{"compound": "pristine (100) surface of TiN", "system": "tricarbonyl(trimethylenemethane)ruthenium adsorbed on a full inhibitor layer of 1,2,4-triazole (bound by triazole → C2H2N3* + ½ H2; 5.6 per nm²), cell footprint 1.78 nm²", "method": "rev-vdW-DF2//r2SCAN+rVV10", "remark": "not checked against measurements", "adsorption energy of the intact molecule, negative when bound [eV]": -0.54}
{"compound": "Si-substituted HfO2 with the tetragonal P42/nmc structure and an Si cation fraction of 6.25%", "system": "in-plane cell vectors of the polar phase's (001) plane scaled by +3% biaxial strain, own orientation of lowest energy, one special quasi-random Hf30Si2O64 cell", "method": "LDA", "remark": "not checked against measurements; the tetragonal cell is distorted, and is tetragonal only on average", "min(a_pc, b_pc, c_pc) [angstrom]": 4.934, "intermediate pseudo-cubic cell parameter [angstrom]": 5.097, "longest pseudocubic lattice parameter [angstrom]": 5.363}
{"compound": "V_O + NH complex near the a-Al2O3/a-In3GaZn2O8 interface", "system": "depth in a-In3GaZn2O8 = 0.4 Å, relative to interface 1", "method": "HISS", "remark": "one site in one model; a lower structure may be missing; includes a wider rearrangement of the stack; not checked against measurements", "defect passivation energy versus isolated N2 and H2 molecules, negative if exothermic, E_F at mid-gap of amorphous In3GaZn2O8 [eV]": 0.87, "reaction energy of defect + NH3 → passivated defect + H2 (negative if exothermic), Fermi level at mid-gap of amorphous In3GaZn2O8 [eV]": 2.10}
{"compound": "Ti-alloyed polar Pca2₁ HfO2 with Ti on 6.25% of cation sites", "system": "(111) epitaxial film, biaxial strain of +1%, alloy modelled by one Hf30Ti2O64 SQS, spatially uniform switching where the spacer layers turn polar and the polar layers turn into spacers", "method": "r2SCAN", "remark": "not checked against measurements", "ferroelectric switching barrier [meV per formula unit]": 36.0, "reaction energy of polarization switching, E_final − E_initial, without dopant rearrangement [meV per formula unit]": 0.0, "P_s along c (ΔP/2) [μC/cm²]": 47.0}
{"compound": "gas-phase dissociative electron attachment e⁻ + MoCl3(NCMe) → MoCl3⁻ + MeCN", "system": "NCMe: acetonitrile", "method": "r2SCAN-D4//ωB97X-D3(BJ)", "remark": "not checked against measurements", "thermodynamic threshold energy at 0 K [eV]": -1.45}
{"compound": "CH3CH(CH3)N* + O* → CH3C(CH3)N* + OH* on Cu(111)", "method": "r2SCAN+rVV10//rev-vdW-DF2", "remark": "not checked against measurements", "reaction energy E_rxn, non-interacting separate adsorbates [eV]": -0.64}
{"compound": "Mo3Al", "space_group": "Pm-3n, No. 223", "system": "O trapped at a vacancy of Mo", "method": "r2SCAN+rVV10 on rescaled r2SCAN geometries", "remark": "not checked against measurements", "log₁₀ c_v for 50% O trapping at 100 °C (c_v in vacancies per host atom)": -31.5, "log₁₀ c_v for 50% O trapping at 400 °C (c_v in vacancies per host atom)": -17.6, "log₁₀ c_v for 50% O trapping at 800 °C (c_v in vacancies per host atom)": -11.2}
{"compound": "amorphous HfO2 on amorphous SiO2", "system": "Hf atom (bonded to 5 O at 1.90 to 2.14 Å; 2.4 Å from the defect's centre; 0.6 Å into the amorphous HfO2 from the interface) at an O vacancy (charge +2; 2.7 Å into the amorphous HfO2 from the interface) in a stack", "method": "HSE06", "remark": "one small model of the interface; includes a wider rearrangement of the stack", "ground-state intrinsic atomic orbital (IAO) charge on the hafnium atom [e]": 1.62}
{"compound": "elemental silicon", "system": "point defect Ir(Si), neutral charge state with 1 unpaired electron", "method": "r2SCAN + T-matrix and Boltzmann transport", "remark": "this method missed its lab check; leaves out scattering by the defect's spin or reorientation; rough, as its electronic state depends on the k-points", "critical defect concentration for a 10% drop in κ_L at room temperature [cm⁻³]": 8.6e+17, "critical defect concentration for a 50% drop in κ_L at room temperature [cm⁻³]": 2.5e+19}
{"compound": "amorphous Ga-Zn mixed oxide with a molar Ga-to-Zn ratio of 1:1", "system": "O atom (bonded to 2 Ga and 2 Zn; to 1 Ga and 2 Zn without the defect; 3.86 Å from the defect) at an O vacancy (charge +2; the missing O was bonded to 1 Ga and 3 Zn; nearest metals Ga at 2.1 Å, Zn at 2.2 Å, Zn at 2.2 Å, Zn at 2.2 Å and Ga at 3.0 Å)", "method": "LAK on r2SCAN geometries", "remark": "such values missed their lab check; a learned potential made the glass; includes a lasting rearrangement of the glass", "oxygen-17 quadrupolar coupling C_Q [MHz]": -3.21}
{"compound": "reaction Ru(cymene)(tmm)* → Ru(cyclo[C(CH(CH3)2)CHCHC(CH2)CHCH])(tmm)* + H* on Ru(0001) precovered with 10.1 H per nm²", "system": "1.59 nm² cell, cymene: p-cymene, tmm: trimethylenemethane", "method": "RPBE//rev-vdW-DF2", "remark": "the search may have missed a lower arrangement of the layer; the reactant is unbound in this method, so this means little", "transition-state energy relative to the adsorbed reactant [eV]": 0.24}
{"compound": "CH3NC(CH3)NC(a) → CH3CNCH3(a) + CN(a), RhAl(110), Al/Rh termination", "method": "harmonic transition-state theory on optB88-vdW//rev-vdW-DF2", "remark": "the same calculation in rev-vdW-DF2 missed its lab check on barriers; a lower minimum than the products' lies just after the saddle", "log10 of the reverse rate constant in s⁻¹ at 300 °C, per site at unit coverages": 3.7}